DFT results

Within PBE, the (010) surface of TiSi (space group Cmmm) (4.1 Å film) is found to have a WF of 3.36 eV.
PdTa₂N₃Br₃ (space group Cm) was studied in PBE0@PBE, where its calculated min. direct gap equals 2.532 eV.
Within vdW-DF2, the (100) surface of Ge2Si (space group I-4m2) (4.0 Å film, hydrogen-capped) is found to have a calculated min. direct gap of 1.969 eV.
Al2InNP2 (space group Pm) was studied in PBEsol, where its ΔHf equals -0.45 eV atom⁻¹.
Within PET-OMAD-S (machine-learned potential), the (010) surface plane of Ge₂N₂O (space group Cmc2₁) (5.8-Å-thick slab) is found to have a surface energy of 1.57 J/m².
Within PET-MAD-S 1.6 (machine-learned potential), CdZn4STe4 (space group Imm2) is found to have a V/N of 27.8 Å³ per atom.
Within PBE, SrCuO₂ (space group Cmcm) is found to have a ΔHf of -1.73 eV atom⁻¹.
A neutral Ga vacancy (V(Ga)) in Ga₂Al₂PAs₃ (space group P4̄m2) ((001) biaxial strain ε = +0.5% (indexed on the ordered crystal's axes), 32 atoms per cell, elemental reference states) was studied in PET-MAD-S 1.6+D3(BJ) (machine-learned potential), where its E_f equals 3.91 eV.